monoclinic-phase HfO2 (-111), bare prior to replacing O with 2 Cl (3.1 per square nanometre), recoil ejection of Hf from the surface, kick along the outward normal to Hf, 5 Hf-O and 1 Hf-Cl bonds to the surface, 2.63 Å below the highest atom, 1.31 nm² cell at 0 K
functional: RPBE on r2SCAN geometries
remark: not checked against measurements
frozen-atom removal energy (to take neutral Hf far away with every atom frozen): 21.32 eV

bromine-modified silicon (100) (starting surface: clean, p(2×2) asymmetric dimers, amount added: 10.2 atoms/nm²), recoil ejection of Br from the surface, outermost Br atom with 1 Br-Si bond to the surface, recoil along the outward surface normal, 1.18 nm² cell, 0 K
functional: RPBE on r2SCAN geometries
remark: the same calculation in r2SCAN missed its lab check on differences between elements' cohesive energies
frozen-atom removal energy (to take neutral Br far away with every atom frozen): 3.09 eV